formula  space group  method  SR exact-exchange weight from optimal tuning [%]  Wannier function spread (tuning orbital) [Å²]
Ca(OH)I  Pnma  an optimally tuned hybrid (PBE-based)  48.9  2.39
ThTeF2  Pmmn  an optimally tuned hybrid (PBE-based)  29.3  4.06
Ba3Sc2O5Se  P4/mmm  an optimally tuned hybrid (PBE-based)  36.4  3.03
BiCdO2I  Amm2  an optimally tuned hybrid (PBE-based)  36.7  3.14
Mg3ZnO4  Cmmm  an optimally tuned hybrid (PBE-based)  32.4  0.89
CsAlO2  Fd-3m  an optimally tuned hybrid (PBE-based)  32.4  1.96
YBi(PO4)2  I-4m2  an optimally tuned hybrid (PBE-based)  31.6  0.86
chalcopyrite CuGaTe2  I-42d  an optimally tuned hybrid (PBE-based)  30.0  3.19
Mg(IO3)2  P21  an optimally tuned hybrid (PBE-based)  27.5  2.22
trigonal Li2ZrF6  -  an optimally tuned hybrid (PBE-based)  43.7  0.60
SrPtF6  R-3  an optimally tuned hybrid (PBE-based)  42.0  2.43
BaSc2Se4  Pnma  an optimally tuned hybrid (PBE-based)  36.8  2.75
BiB3O6  R-3  an optimally tuned hybrid (PBE-based)  30.2  0.97
defect chalcopyrite CdAl2Te4  -  an optimally tuned hybrid (PBE-based)  34.3  3.39
Cs3Hg2F7  I4/mmm  an optimally tuned hybrid (PBE-based)  39.0  0.62
defect chalcopyrite ZnAl2Te4  -  an optimally tuned hybrid (PBE-based)  34.6  3.40